DFT results

compound	symmetry	case	method	remark	work function φ [eV]
Mn4GeS8	F-43m	(001) surface, 9.3 Å film	r²SCAN	-	5.22
Ti5Ge	Cmmm	(010) surface, 12.7 Å film	HSE	-	4.59
FeCr₄Nb₅ (110) surface	P4/mmm, #123	8.6 Å thin film	HSE03	-	4.42
TaHf₃Se₈	-	2D sheet	r²SCAN	-	5.00
YbIn3	-	(111) film, about 8 Å thick, with Pb for the outermost In	HSE	doubtful	3.77
Sr6InAl	I4/mmm	(100) surface, 8.6 Å film	LDA	-	1.87
In₃Te (001) surface	Pnma, #62	9.7 Å thin film	OFR2	-	3.86
Mg3Y3Rh2Zn	P-62m	(10-10) surface, 12.8 Å film	r2SCAN+D3(BJ)	-	3.11
CaIrGaSn	Cmc21	(010) surface, 10.5 Å film	HSE	-	3.00
Ti₃Zr₂C₅ (010) surface	Immm, #71	8.9 Å thin film	HSE	-	4.17
In₂YBa (110) surface	P4/mmm, #123	8.3 Å thin film	r2SCAN+SOC	-	3.07
MoW₂Ta₃ (010) surface	Cmmm, #65	6.8 Å thin film	r²SCAN	-	4.79